Computed values

[harmonic transition-state theory on rev-vdW-DF2] the reaction Zn(C2H5)2* → Zn(C2H5)* + C2H5* on Ru(0001) precovered with 9.8 O per nm², 1.02 nm² cell (remark: this method missed its lab check on clean surfaces' barriers; any barrier to entering the layer is left out; may be too fast, as any rise to the separated fragments isn't counted): log10(reaction probability per collision from the gas) at 300 °C, site blocking by the layer ignored = 0.0
[harmonic transition-state theory on RPBE//rev-vdW-DF2] HCOOH(ads) → COOH(ads) + H(ads) on Rh(111) at a F precoverage of 9.9 nm⁻², cell cross-section 1.01 nm^2 (remark: the barrier may be too high, as the path starts above the reactants' lowest state; any barrier to entering the layer is left out): log10(reaction probability per collision from the gas) at 300 °C, site blocking by the layer ignored = -10.9
[harmonic transition-state theory on RPBE//rev-vdW-DF2] HI(ads) → H(ads) + I(ads) over Mo(110) at 2.9 nm⁻² (CH₃)₃CN precoverage, cell cross-section 1.75 nm^2 (remark: any barrier to entering the layer is left out; the saddle is mainly another motion than the bond's breaking): log10(reaction probability per collision from the gas) at 300 °C, site blocking by the layer ignored = -7.2
[harmonic transition-state theory on r²SCAN+rVV10//rev-vdW-DF2] Ir(acac)(CO)₂_ad → Ir(CH₃C(O)CC(CH₃)O)(CO)₂_ad + H_ad on iridium (211) bearing 4.4 preadsorbed Al per nm², 1.82 nm² cell, acac: acetylacetonate (remark: the same calculation in rev-vdW-DF2 missed its lab check on clean surfaces' barriers; only an estimate, as no saddle converged; may be too fast, as any rise to the separated fragments isn't counted): log10 of the reactive sticking coefficient at 300 °C = 0.0